DFT (PBEsol) run on HfO2 in P42/nmc, (100) surface, 3.6 Å film finished: ionization energy = 6.10 eV
r²SCAN+rVV10 run on 4H-SnS2, 2D sheet, 1 layer finished: ionization energy = 7.08 eV; vs experiment: SnS2 (P-3m1): ionisation energy 6.54 eV